Calculated properties

Compound  Space group  System  Theory  Remark  Result
PtAg2 intermetallic  #10  (001) slab, 12.3 Å film  MS-B86bl  -  near-Fermi-level density of states (DOS, window half-width ≈ 0.2 eV) 0.407 states/eV per atom
Zr3Ti2NbNi9 intermetallic  #8  -  HSE06  -  calculated energy band gap 0.0 eV
Pt4LiCu11 intermetallic  #47  middle pair  r2SCAN  -  near-Fermi-level density of states (DOS, window half-width ≈ 0.4 eV) 0.419 states/eV per atom; pair binding energy (negative = bound) 0.086 eV
Rh3Ni2 intermetallic  #139  point defect Ag(Rh) (next to 4 Ni and 8 Rh), 1 in 15  PBEsol+DMFT  -  largest screened d-shell local moment in the paramagnetic phase 0.225 Bohr magnetons; instantaneous d-shell moment (maximum over sites) 1.299 Bohr magnetons
Li2TiN2 (lithium titanium nitride)  #164  -  r2SCAN  -  calculated largest eigenvalue gap in the neighborhood of the Fermi level 1.184 eV; calculated energy of the lowest unoccupied state relative to the highest occupied state 1.184 eV
ZnAl4As4Se  #160  -  sX-LDA  -  electron effective mass m* 0.34 m_0
La8Ir3PdAu4 intermetallic  #166  -  vdW-DF-C09  -  near-Fermi-level density of states (DOS, window half-width ≈ 0.4 eV) 0.567 states/eV per atom
In2Sb4Se4Te5  -  point defect Ge(Sb) (site 3 of 4) in a sheet, 12.5% Ge  PBEsol  -  calculated largest eigenvalue gap in the neighborhood of the Fermi level 0.337 eV; calculated energy of the lowest unoccupied state relative to the highest occupied state 0.000 eV
PdZrSb2 (palladium zirconium antimonide)  #129  -  HSE06  doubtful: it includes the strain energy of another functional's geometry  formation energy from the elements -0.7 eV atom⁻¹
BaSrCrO4 (barium strontium chromium oxide)  #11  (100) slab, 11.1 Å film  HSEsol  -  highest spin moment of any atom 1.596 Bohr magnetons
TiZnIn2 intermetallic  #123  -  r2SCAN+rVV10  -  formation energy from the elements -0.2 eV atom⁻¹
Sc6Au5Ag  Cmmm  (010) surface, 7.2 Å film  r2SCAN  -  E_surf 1.2 J m-2